Calculated properties

SiO₂ on (112̄0) 4H-SiC, O atom (bonded to 2 Si at 1.56 to 1.65 Å with an angle of 172°; 4.4 Å from the defect's centre; 4.6 Å into the amorphous SiO2 from the interface) at an O vacancy (charge -2; 2.0 Å into the amorphous SiO2 from the interface) in a stack by PBEsol ΔSCF on HSE06 geometries (remark: atoms' shifts narrowly missed their lab check; one small model of the interface; its carriers may lie in a trap of the stack's own; the defect has rebonded away from its first site; not converged with the cell's size) => ΔE_B(O 1s) referenced to the average line position inside the a-SiO₂ layer without the defect -1.89 eV, initial-state part of ΔE_B(O 1s) w.r.t. the mean E_B of interior sites in amorphous SiO₂ with the defect absent -1.82 eV
amorphous gallium-zinc oxide (1:5 Ga:Zn), O atom (neighbours Zn at 1.88 Å (which has 3 O), Ga at 1.94 Å (4 O), Zn at 2.13 Å (5 O), Zn at 2.15 Å (4 O); 2.12 Å from the defect) at an O vacancy (charge +2; the missing O was bonded to 4 Zn; nearest metals Zn at 1.9 Å, Zn at 2.0 Å, Zn at 2.3 Å, Zn at 2.4 Å and Ga at 2.9 Å) by LAK ΔSCF on r2SCAN geometries (remark: not checked against measurements; a learned potential made the glass; without the cell's charged background, about 0.2 eV higher per unit of positive charge) => XPS chemical shift ΔE_b of the O 1s level relative to its mean in the defect-free film 0.58 eV